Calculated properties

Calculations on a Zn atom (bonded to 4 O; to 5 O without the defect; 2.28 Å from the defect) at an O vacancy (charge +2; the missing O was bonded to 2 In and 2 Zn; nearest metals In at 2.0 Å, Zn at 2.3 Å, Zn at 2.3 Å, In at 3.0 Å and Zn at 3.4 Å) in amorphous In-Ga-Zn oxide (In:Ga:Zn = 3:1:1) with LAK on r2SCAN geometries (remark: such values missed their lab check; a learned potential made the glass; includes a lasting rearrangement of the glass) yield a ⁶⁷Zn quadrupolar coupling constant C_Q of 21.6 MHz.

With PBE0-D3(BJ), we obtain for the gas-phase reaction SeCl2 + NH3 → SeCl(NH2) + HCl (remark: not checked against measurements; the saddle lies below the separated products; the barrier from the reactants' complex may be much higher) an enthalpy of activation at 298 K (one step, relative to separated reactants) of -0.6 kJ mol⁻¹ and a ΔS‡ (298 K, 1 bar), one step, relative to separated reactants of -149 J/(mol K).

Calculations on a Si atom (in ISi; bonded to I, and to 3 Rh of the surface) of reacted SiI4 (split into ISi (on Rh) and 3 × I (on Rh)) on pristine Rh(111) (coverage 1.01 × 10¹⁴ cm⁻²) with RPBE ΔSCF on r2SCAN+rVV10 geometries (remark: its lab check passed, but had no case like this; other products may be lower) yield an E<sub>B</sub>(Si 2p3/2) (E<sub>F</sub> = 0, calibrated to one experimental line) of 99.43 eV.

Calculations on the gas-phase dissociative ionization e⁻ + WF6(NHMe2) → WF6⁺ + HNMe2 + 2 e⁻ with B2GP-PLYP-D3(BJ)//ωB97X-D3(BJ) (remark: not checked against measurements) yield a 0 K thermochemical threshold energy of 14.48 eV.

With transition-state theory on optB88-vdW//r2SCAN+rVV10 (no better than guessing on published processes), we obtain for the initial uptake of trichloro(cyclopentadienyl)hafnium with no inhibitor on bare Cu(111) versus methylated amorphous SiO2 (a model of SiOCH), with 2.8 Si-CH3 and 1.4 OH per nm² (precursor at 10 Pa) (remark: r2SCAN+rVV10 missed its lab check on sticking probabilities; first steps on ideal surfaces, not a film's selectivity; one patch of a glass that a learned potential made; the limits are for a further step that takes 1 s or no time; the slab may have a lower form; this approach missed its lab check on selectivity) a lower limit of log10 of the uptake-rate ratio Cu(111)/SiOCH at 150 °C of -8.5, a lower limit of log10 of the uptake-rate ratio Cu(111)/SiOCH at 250 °C of -9.3, a lower limit of log10 of the uptake-rate ratio Cu(111)/SiOCH at 350 °C of -9.7, an upper estimate of log10 of the uptake rate on Cu(111) relative to SiOCH at 150 °C of 0.4, an upper estimate of log10 of the uptake rate on Cu(111) relative to SiOCH at 250 °C of 1.0 and an upper estimate of log10 of the uptake rate on Cu(111) relative to SiOCH at 350 °C of 1.2.

With r2SCAN ΔSCF on r2SCAN+rVV10 geometries, we obtain for a surface Hf atom (bonded to 6 O, and to F of the adsorbate; 1.3 Å below the adsorbate-free surface's top heavy atom; one of 2 alike) beside intact adsorbed WF6 on HfO<sub>2</sub>(-111) (monoclinic, clean surface) (coverage 0.76 × 10¹⁴ cm⁻²) (remark: its lab check passed, but had no case like this; its calibration, in a metal, may not carry over; at best metastable, as a reacted form is lower; less sure for a transition metal in a compound) an E<sub>B</sub>(Hf 4f7/2) (adsorbate-free surface E<sub>vac</sub> = 0, calibrated to one experimental line) of 21.72 eV.

Calculations on the reaction MoCl5 → MoCl4* + Cl* at a full inhibitor layer of acetic acid (bound by AcOH → C2H3O2* + ½ H2; 7.4 per nm²), less one molecule per cell, on bare W(110) surface (simulation cell cross-section 1.48 nm²) with r2SCAN+rVV10 (remark: not checked against measurements; the adsorbed precursor is ionized, so this holds only at about one per cell; the inhibitors move aside, over an unknown barrier) yield an energy barrier with respect to the adsorbed state of 1.07 eV.

With LDA, we obtain for rock-salt MgO with 4 Be for Mg in 16 formula units (one quasi-random cell, (111) film at +1% biaxial strain, space group P1, pseudocubic axes a ≤ b ≤ c, single domain at 0 K and fixed strain) (remark: the same calculation in r2SCAN+rVV10 missed its lab check; for one orientation of the dopants; r2SCAN+rVV10 misses the rise in permittivity seen in real (Be,Mg)O films) a smallest eigenvalue of the static dielectric tensor of 8.96, a second-largest principal static dielectric constant of 9.28 and a highest principal value of the static permittivity tensor of 11.6.

Calculations on the asymmetric 48.6° grain boundary (2 -5 0)/(-14 -1 8) (Σ87) in CsCl-type RuAl with LAK + Landauer transport (remark: the same calculation in r2SCAN missed its lab check on pure metals' clean boundaries; a form of nearly equal energy has another resistance) yield a specific resistance of 1.76 fΩ m², a R̄ (incident from (2 -5 0) grain) of 69.9 %, a R̄ (incident from (-14 -1 8) grain) of 70.3 % and an area-normalised Landauer conductance, G/A of 0.3979 ×10¹⁵ S/m².

Calculations on the bond scission of adsorbed CH<sub>3</sub>C(CH<sub>2</sub>)OH that gives CH<sub>3</sub>C(CH)OH* and H* on iridium (111) with rev-vdW-DF2 (remark: this method missed its lab check) yield a barrier height from the adsorbed reactant to the transition state of 0.55 eV and a TS energy vs. gas-phase reactant of -1.03 eV.

With binary-encounter-Bethe (BEB) theory on Hartree-Fock orbitals with an ωB97M-V threshold, we obtain for gaseous HCS (name: thioformyl radical) (remark: not checked against measurements) an electron-impact total ionization cross section (TICS) at 70 eV of 5.75 Å², an electron-impact total ionization cross section (TICS) at 100 eV of 5.44 Å², an electron-impact total ionization cross section (TICS) at 200 eV of 4.15 Å², an electron-impact total ionization cross section (TICS) at 500 eV of 2.35 Å² and an electron-impact total ionization cross section (TICS) at 1000 eV of 1.41 Å².

With r2SCAN, we obtain for a N<sub>i</sub>-H<sub>i</sub> pair in Si (charge 0, C1 symmetry, atom: the defect's N, with 1 H and 2 Si as neighbours) (remark: the structure may be metastable in r2SCAN) an on-site IFC along the stiffest principal axis (rest of the lattice fixed) of 51.1 eV/Å², an on-site force constant along the intermediate principal axis (all other atoms fixed) of 46.8 eV/Å² and a self-force constant along the softest principal axis with the rest of the lattice frozen of 2.05 eV/Å².

With HISS, we obtain for oxygen vacancy (V_O) close to the interface between amorphous Al<sub>2</sub>O<sub>3</sub> and amorphous InGa<sub>3</sub>Zn<sub>2</sub>O<sub>8</sub> (a-InGa<sub>3</sub>Zn<sub>2</sub>O<sub>8</sub> side, 4.9 Å from interface 1, local coordination 1 Ga + 1 In + 1 Zn) (remark: one site in one model; a metastable level in HSE06; the glass itself may hold the carrier; a lower structure may be missing; the same calculation in HSE06 missed its lab check) a (+2/+1) charge transition level above the VBM of amorphous InGa<sub>3</sub>Zn<sub>2</sub>O<sub>8</sub> of 3.31 eV.

With HSE06, we obtain for Li<sub>i</sub> diffusion in Ge (path: the lowest for long-range travel, charge +1) a migration barrier of 0.46 eV.

With RPBE, we obtain for a single Al adatom at a close-packed step of Mo(110) an energy change for attachment to the step from the lower terrace, relative to the terrace site of -0.752 eV.

With LAK, we obtain for orthorhombic yttrium palladium silicide (Y<sub>3</sub>Pd<sub>2</sub>Si<sub>3</sub>) in Cmcm, #63 (relaxed using the r2SCAN functional, a the shortest axis and c the longest) a specific Sharvin conductance, (001) plane of 0.130 ×10¹⁵ S/m², a specific Sharvin conductance, (100) plane of 0.271 ×10¹⁵ S/m², a specific Sharvin conductance, (010) plane of 0.275 ×10¹⁵ S/m², a specific Sharvin conductance, (110) plane of 0.266 ×10¹⁵ S/m², a specific Sharvin conductance, (101) plane of 0.263 ×10¹⁵ S/m² and a specific Sharvin conductance, (011) plane of 0.229 ×10¹⁵ S/m².